DFT results

Formula, Space group, Method, Remark, Result
Po₃S₄Se₂, "P1, No. 1", rVV10, doubtful, directional harmonic mean hole mass ⟨1/m_h*⟩⁻¹ 0.220 m₀
CsCl-type AlFe, -, PBEsol+DMFT, -, maximum long-time d-shell magnetic moment in the paramagnetic phase 0.592 Bohr magnetons; instantaneous d-shell moment (maximum over sites) 1.730 Bohr magnetons; effective mass enhancement 1.721